DFT results

sodium monogermanide (NaGe) (space group P2_1/c); r²SCAN; hole eff. mass (b direction): 0.79 m_0; hole effective mass along a direction 4° from [10−1]: 0.93 m_0; hole effective mass along a direction 2° from [101]: 1.3 m_0
C22H38F6MnN8O4P (space group P-1); r2SCAN+rVV10; hole effective mass at 3° from the a axis: 16 m_0
RbTl2TmCl6 (space group R-3); r2SCAN+rVV10; ab-plane hole mass: 2.4 m_0; hole effective mass along c: 9.2 m_0
Fr2Zr(PO4)2 (space group P-3m1); r²SCAN; ab-plane hole mass: 4.6 m_0; hole effective mass along c: 22 m_0